Simulation summary

vanadium tin selenide (VSn₄Se₁₀) [P-3m1, #164] by rVV10 -> theoretical band gap 0.00 eV